First-principles data

orthorhombic Mg2GaPN4 [Pmn2_1] | SevenNet-l3i5 (machine-learned potential) | VRH shear modulus G: 75.54 GPa | VRH Young's modulus: 193.8 GPa | polycrystalline Poisson's ratio ν (Hill average): 0.283
rhombohedral Pb2Sn2SeTe3 [R3m] | DFT-LDA | VRH shear modulus G: 27.92 GPa | VRH Young's modulus: 69.61 GPa | elastic stiffness c11: 90.65 GPa | elastic stiffness c12: 21.46 GPa
monoclinic CoRhAs2S2 [P2_1] | MACE-MPA-0 (machine-learned potential) | VRH shear modulus G: 92.92 GPa | VRH Young's modulus: 231.4 GPa | largest normal-mode wavenumber at the simulation cell's Brillouin-zone center: 339.8 cm⁻¹ | mixing enthalpy with respect to P213 RhAsS and P213 CoAsS: 14.50 meV atom⁻¹ | polycrystalline Poisson's ratio ν (Hill average): 0.245 | longitudinal wave speed cL in a polycrystal: 6.461 km/s
monoclinic Cs4Sn2Br3ClI4 [C2/m] | PET-OMAD-S+D3(BJ) (machine-learned potential) | VRH shear modulus G: 4.73 GPa | VRH Young's modulus: 13.00 GPa | largest normal-mode wavenumber at the simulation cell's Brillouin-zone center: 206.7 cm⁻¹ | mixing enthalpy with respect to I4/mmm Cs2SnCl2I2 and I4/mmm Cs2SnBr2I2: 0.644 meV atom⁻¹ | polycrystalline Poisson's ratio ν (Hill average): 0.373 | longitudinal wave speed cL in a polycrystal: 2.287 km/s
monoclinic BaSr5Pd4Cd4 [C2] | PET-OMat-S (machine-learned potential) | VRH shear modulus G: 13.41 GPa | VRH Young's modulus: 35.46 GPa | largest normal-mode wavenumber at the simulation cell's Brillouin-zone center: 158.8 cm⁻¹ | mixing enthalpy with respect to Immm Ba3Pd2Cd2 and Immm Sr3Pd2Cd2: 4.611 meV atom⁻¹ | polycrystalline Poisson's ratio ν (Hill average): 0.322 | longitudinal wave speed cL in a polycrystal: 3.014 km/s
monoclinic Sn4Ge4TeSSe6 [Pm] | SevenNet-l3i5 (machine-learned potential) | VRH shear modulus G: 12.27 GPa | VRH Young's modulus: 32.52 GPa | largest normal-mode wavenumber at the simulation cell's Brillouin-zone center: 210.6 cm⁻¹ | polycrystalline Poisson's ratio ν (Hill average): 0.325 | longitudinal wave speed cL in a polycrystal: 2.942 km/s | polycrystalline shear wave velocity: 1.497 km/s
orthorhombic Ca2PtO4 [Pbam] | MACE-MPA-0+D3(BJ) (machine-learned potential) | VRH shear modulus G: 54.77 GPa | VRH Young's modulus: 143.6 GPa | polycrystalline Poisson's ratio ν (Hill average): 0.311 | longitudinal wave speed cL in a polycrystal: 5.568 km/s | polycrystalline shear wave velocity: 2.917 km/s | ΘD (elastic): 418.5 K
tetragonal Zr2ZnIn [I4/mmm] | PET-OMat-S (machine-learned potential) | VRH shear modulus G: 34.77 GPa | VRH Young's modulus: 92.59 GPa | elastic stiffness c11: 129.8 GPa | elastic stiffness c12: 54.60 GPa | elastic stiffness c13: 85.46 GPa | elastic stiffness c33: 117.6 GPa
ZrGeO4 [I41/amd] | DFT (r2SCAN) | VRH shear modulus G: 90.42 GPa | VRH Young's modulus: 237.5 GPa | elastic stiffness c11: 372.6 GPa | elastic stiffness c12: 82.62 GPa | elastic stiffness c13: 145.4 GPa | elastic stiffness c33: 440.9 GPa
tetragonal NaMg2AlS4 [I-42m] | MACE-MPA-0 (machine-learned potential) | VRH shear modulus G: 15.60 GPa | VRH Young's modulus: 42.18 GPa | elastic stiffness c11: 74.90 GPa | elastic stiffness c12: 38.84 GPa | elastic stiffness c13: 44.08 GPa | elastic stiffness c33: 45.30 GPa
monoclinic NbW3Co3NiGe4 [Pm] | SevenNet-0 (machine-learned potential) | VRH shear modulus G: 34.68 GPa | VRH Young's modulus: 98.58 GPa | largest normal-mode wavenumber at the simulation cell's Brillouin-zone center: 271.8 cm⁻¹ | polycrystalline Poisson's ratio ν (Hill average): 0.421 | longitudinal wave speed cL in a polycrystal: 4.678 km/s | polycrystalline shear wave velocity: 1.723 km/s
trigonal Pt2AgTe3 [P-3m1] | MACE-MPA-0 (machine-learned potential) | VRH shear modulus G: 13.68 GPa | VRH Young's modulus: 37.67 GPa | elastic stiffness c11: 96.99 GPa | elastic stiffness c12: 43.31 GPa | elastic stiffness c13: 36.82 GPa | elastic stiffness c33: 54.97 GPa
Hf3ZrSe5Te3 [Cm] | rVV10 | VRH shear modulus G: 19.66 GPa | VRH Young's modulus: 48.43 GPa | polycrystalline Poisson's ratio ν (Hill average): 0.232
orthorhombic Sr3Pd6Sn3AsP2 [Fmm2] | PET-MAD-S 1.6 (machine-learned potential) | VRH shear modulus G: 27.08 GPa | VRH Young's modulus: 72.58 GPa | largest normal-mode wavenumber at the simulation cell's Brillouin-zone center: 261.5 cm⁻¹ | mixing enthalpy with respect to I4mm SrPd2SnP and I4mm SrPd2SnAs: -3.425 meV atom⁻¹ | polycrystalline Poisson's ratio ν (Hill average): 0.340 | longitudinal wave speed cL in a polycrystal: 3.913 km/s
IrCo5Al6 [Cmmm] | PET-OMat-S (machine-learned potential) | VRH shear modulus G: 98.01 GPa | VRH Young's modulus: 249.3 GPa | polycrystalline Poisson's ratio ν (Hill average): 0.272 | longitudinal wave speed cL in a polycrystal: 6.465 km/s | polycrystalline shear wave velocity: 3.620 km/s | ΘD (elastic): 523.9 K
tetragonal HfPd5In4 [P4/mmm] | PET-OMat-S (machine-learned potential) | VRH shear modulus G: 30.16 GPa | VRH Young's modulus: 82.57 GPa | elastic stiffness c11: 128.2 GPa | elastic stiffness c12: 97.99 GPa | elastic stiffness c13: 90.22 GPa | elastic stiffness c33: 130.5 GPa